Formula  Space group  Method  ΔE<sub>f</sub> [eV per atom]
trigonal CrNiTlCl<sub>6</sub>  P312  r²SCAN+U+rVV10  -1.22
tetragonal PdIrSc<sub>2</sub>  P4/mmm  r2SCAN  -1.03
tetragonal Au<sub>2</sub>SrSi<sub>2</sub>  I4/mmm  r2SCAN  -0.52
SrNi3Ir2  Cmcm  r2SCAN  -0.10
orthorhombic W<sub>2</sub>Ti<sub>3</sub>O<sub>12</sub>  Pbcn  r2SCAN  -2.74
monoclinic W<sub>2</sub>Hg<sub>2</sub>O<sub>7</sub>  P2/c  r2SCAN  -1.79
tetragonal SnPd<sub>6</sub>Zr  P4/mmm  r2SCAN  -0.68
Hf2AsSe2  R-3m  r²SCAN+rVV10  -1.37